First-principles data

Task: estimate the r2SCAN+rVV10 result for CsNaAu (P-3m1).
Answer: E_f -0.15 eV/atom

Q: What does r2SCAN give for LiTaPd2 (C2/m) (spin-paired calculation)?
A: The volume is 15.0 Å^3/atom.

Task: estimate the r2SCAN result for Rb2CeBr4F2 (C2/m).
Answer: E_f -2.49 eV/atom

Q: What does r2SCAN give for ferric oxychloride (Pmmn)?
A: The calculated density is 3.52 g/cm^3, the formation energy ΔE_cp relative to the most competing phases is -2 meV per atom and the atomisation energy per atom is 4.36 eV/atom.
Experiment gives FeOCl (Pmmn) a density of 3.606 g/cm³ (single crystal, X-ray density).

Task: estimate the r2SCAN result for ScMgPt2 (P4/mmm).
Answer: E_f -1.10 eV/atom

Task: estimate the r2SCAN+U+rVV10 fit to orders, Monte Carlo result for Fe(OH)3 (Cc) (transition: Néel).
Answer: Néel temperature T_N from a fit to the energies of magnetic orderings 410 K
In experiments on Fe(OH)3 (bernalite, Immm), the Néel temperature is 427 K (approximate; weakly ferromagnetic).

Q: What does r2SCAN+U give for Cs2NiPdF6 (P4/mmm)?
A: The calculated density is 5.78 g/cm^3 and the formation energy ΔE_cp relative to the most competing phases is 21 meV per atom.

Q: What does HSE06+D3 give for BiAuSCl2 (Cmcm) (spin-paired calculation)?
A: The calculated smallest direct gap is 2.26 eV and the calculated density is 7.23 g/cm^3.

Q: What does r2SCAN give for ScNi4Sn (F-43m)?
A: The calculated density is 8.28 g/cm^3, the formation energy ΔE_cp relative to the most competing phases is -19 meV per atom, the atomisation energy per atom is 4.70 eV/atom and the density of states at the Fermi level is 0.72 per eV per atom.

Q: What does r2SCAN give for Zr3CoSi3 (C2/m)?
A: The volume is 16.5 Å^3/atom.

Q: What does r2SCAN give for LiSr2NiH6 (Fm-3m)?
A: The maximum local moment m_max is 0.63 Bohr magnetons, the saturation magnetization is 0.00 T, the abs(P(E_F)) is 0.0 % and the energy of the lowest non-ferromagnetic order relative to the ferromagnetic state is -6 meV per magnetic atom.

Q: What does r2SCAN give for LiGdCu2F8 (I422)?
A: The calculated density is 5.14 g/cm^3, the formation energy ΔE_cp relative to the most competing phases is 34 meV per atom and the atomisation energy per atom is 4.58 eV/atom.

Q: What does r2SCAN+rVV10 give for HgAu2SiTe4 (I222)?
A: The calculated density is 7.94 g/cm^3 and the atomisation energy per atom is 2.96 eV/atom.

Task: estimate the r2SCAN result for cadmium(II) carbonate (Pnma).
Answer: calculated VBM–CBM gap 3.44 eV

Q: What does r2SCAN give for Ti2ReB3 (Cmcm)?
A: The calculated density is 8.68 g/cm^3, the formation energy ΔE_cp relative to the most competing phases is 74 meV per atom, the atomisation energy per atom is 6.78 eV/atom and the density of states at the Fermi level is 0.24 per eV per atom.

Task: estimate the r2SCAN result for CaPt5Zn2 (I4/mmm).
Answer: magnetization M 0.00 Bohr magnetons per atom